DFT results

HSE06 ΔSCF run on all-amorphous Al2O3-on-InGaZnO4 stack, O atom (bonded to 3 Al at 1.77 to 1.83 Å; 2.3 Å from the defect's centre; 4.7 Å into the amorphous Al2O3 from the interface) at an O vacancy (charge 0; 4.3 Å into the amorphous Al2O3 from the interface) in a stack (remark: atoms' shifts narrowly missed their lab check; one small model of the interface) finished: O 1s binding energy shift with respect to the same atom without the defect = -0.08 eV
LAK on r2SCAN geometries run on amorphous InZnO_x (In/Zn = 1/5), O atom (bonded to 2 In and 2 Zn at 1.96 to 2.24 Å), sample 3, generated by quenching, no defect introduced (remark: such values missed their lab check; a learned potential made the glass) finished: ¹⁷O quadrupole coupling C_Q (eQV_zz/h) = 2.30 MHz
DD-RSH-CAM run on HfZrO4 (space group Cmmm), interstitial Ag (remark: this charge state isn't settled) finished: nearest-neighbour Ag–O distance, charge state -4 = 2.19 angstrom, nearest-neighbour Ag–O distance, charge state -5 = 2.21 angstrom
DFT (PBEsol) run on amorphous InGaZnO4 with 6.9 OH per nm², band of the antisymmetric Sn-C stretch of CH3 bonded to Sn (2 modes per cell) at the reacting site before the step O-SnMe3* + H2O → O-SnMe2(OH)* + CH4 (earlier: SnMe4 binds at O-H and loses Me as CH4), 1.2 nm² cell (remark: not checked against measurements; one small patch, and a learned potential made the glass) finished: out-of-plane IR intensity per cell = 1.3 km/mol
HISS run on BN (space group F-43m), B on N's site, net spin 2 μB at charge 0 and 1 μB at charge -1 (remark: the spin is unsure; such values missed their lab check) finished: PL FWHM (0 K, electron capture, initial charge 0) = 0.77 eV, luminescence band width at 0 K for capture of a hole by the defect with charge -1 = 0.72 eV
PBEsol on HSE06 geometries run on monoclinic HfO2 (space group P21/c), F on O's site next to Mg on Hf's site, charge 0, spin 1/2, on the O site with 3 Hf at a mean 2.08 Å, about C1 symmetry, nucleus: O with 3 Hf at 2.04 to 2.18 Å, 2.64 Å from the atom with the most spin (remark: this charge is never the stable one; the sign means little, as η is near 1) finished: oxygen-17 quadrupole coupling constant (QCC) = 1.37 MHz
transition-state theory with Eckart tunneling on PW6B95-D3(BJ)//ωB97X-D3(BJ) run on reaction of GeCl2F2 with HF to form GeClF3 and HCl in the gas phase (remark: the same calculation in ωB97M-V missed its lab check on rates) finished: log10 of the bimolecular rate constant in cm³/(molecule·s) at 100 °C (high-pressure limit) = -26.7, log10 of the bimolecular rate constant in cm³/(molecule·s) at 200 °C (high-pressure limit) = -23.8, log10 of the bimolecular rate constant in cm³/(molecule·s) at 300 °C (high-pressure limit) = -21.9, log10 of the bimolecular rate constant in cm³/(molecule·s) at 400 °C (high-pressure limit) = -20.6
r2SCAN ΔSCF on r2SCAN+rVV10 geometries run on bare (110)-oriented molybdenum surface, surface Mo atom (bonded to 10 Mo, and to O of the adsorbate; 0.1 Å above the adsorbate-free surface's top heavy atom; one of 2 alike) beside intact adsorbed SiPh(OMe)3, surface coverage 0.65 nm⁻² (remark: its lab check passed, but had no case like this) finished: EB(Mo 3d5/2) (EF = 0, calibrated to one experimental line) = 227.83 eV, molybdenum 3d5/2 core-electron binding energy shift (ΔCEBE) from the same level in the substrate = -0.07 eV, initial-state contribution to the Mo 3d5/2 core-level shift relative to the substrate peak = 0.08 eV, ΔBE_final(Mo 3d5/2) vs. substrate peak = -0.15 eV
r2SCAN+rVV10 run on (110)-oriented α-PdCl2, reaction Pd(C2H5)* + Cl* + C2H6(g) → Pd(C2H5)2* + HCl(g) at a top Pd atom (originally bonded to 4 Cl), 1.55 nm² supercell (remark: not checked against measurements; a state may be metastable) finished: energy of reaction for ligand uptake = 1.33 eV
r2SCAN+rVV10 run on Ge(001) 2×1 surface without co-adsorbates, reaction C3H7* → H* + C3H6(g) (β-hydride elimination; the group's β H atom goes to a surface Ge atom that is two bonds from its site) at the two atoms of one dimer (Ge-C3H7 and Ge-H), 2.56 nm² supercell finished: R(H-Ge) in the transition-state geometry, new bond = 1.62 angstrom, d(C–H) at the TS (bond cleaved) = 1.95 angstrom, transition-state interatomic distance of the Ge–C bond broken in the reaction, smaller of two values = 2.20 angstrom, TS bond length of the longer of the two Ge–C bonds that are cleaved = 3.13 angstrom, lower bound on the TS imaginary frequency = 491 1/cm
r2SCAN ΔSCF run on hexagonal GaN, (Be(Ga)–As(N)) defect complex, charge -1, atom: Ga with 3 N at 1.94 to 1.95 Å and 1 As at 2.26 Å, 2.3 Å from the defect (remark: such values missed their lab check, which had only other elements) finished: Ga 2p XPS chemical shift relative to the defect-free host = -0.63 eV, initial-state component of the gallium 2p XPS chemical shift, referenced to the defect-free host = -0.38 eV, screening contribution to the Ga 2p binding-energy shift with respect to the pristine crystal = -0.25 eV
DFT (r2SCAN) run on alpha-Al2O3 (space group No. 167), (Zr(Al)–Cl(O)) defect complex, energetically preferred configuration in each charge state (remark: the pair may not be bound; not checked against measurements) finished: relaxation volume ΔV_rel of the +2 charge state, Fermi energy at the valence band edge = 21.5 Å^3, trace of the relaxation volume tensor for q = +2, EF at the CBM = 37.4 Å^3, change in formation energy per unit tensile biaxial strain in the (001) plane for charge state +2 with the Fermi level at the valence band maximum = -455 meV/%, minimum ∂E_form/∂ε over orientations, uniaxial tension along [100] with lateral relaxation, charge state +2, Fermi level at Ev = -199 meV/%, strain coefficient of the formation energy (tension positive) for uniaxial loading along [100] with free lateral relaxation, most positive over orientations, charge +2, Fermi level at EV = -135 meV/%
PBE0-D3(BJ) on r2SCAN+rVV10 geometries run on amorphous SiBCN with 8% H (modelled as Si28B24N54C8H10), reaction B-C + CH3OH → B-OCH3 + H-C of one molecule with one B-C bond, lowest found in a search over such bonds (remark: the same calculation in r2SCAN+rVV10 missed its lab check on reaction energies; the glass is a bond-switching model; this glass's gap and easiest reactions may be those of defects; the attacked bond doesn't fully break) finished: ΔEr with respect to the isolated gas molecule and the empty glass host (exothermic if < 0) = -2.25 eV
ωB97M-V//ωB97X-D3(BJ) run on the gas-phase dissociative electron attachment e⁻ + ScCl2(NiPr2) → ScCl(NiPr2)⁻ (rearranged) + Cl (remark: not checked against measurements) finished: thermochemical onset at 0 K = 4.58 eV
DFT (r2SCAN) run on interstitial C at the Σ5 (310)[001] symmetric tilt grain boundary in L12 Al3Sc, one solute atom per 1.06 nm² (remark: not checked against measurements) finished: Δ(2γ_int) per solute atom in the Rice-Wang model, solute at its most stable site on either fracture surface (negative = embrittling) = -0.16 eV, ΔW_sep (solute at its lowest-energy fracture-surface site) = -0.02 J m-2, segregation energy at the free surface for the solute in its preferred site on either fracture surface, zero at an interstitial site in bulk Al3Sc (negative = segregates) = -1.02 eV
RPBE//r2SCAN+rVV10 run on bare (0001) surface of hexagonal La2O3, ligand transfer O* + SOCl2 → O-SOCl* + Cl*, which hands Cl to a top La atom (originally bonded to 6 O), 1.20 nm² supercell (remark: not checked against measurements; the ligand ends on another atom) finished: energy change of reaction from isolated reactants to product, best site found = -1.48 eV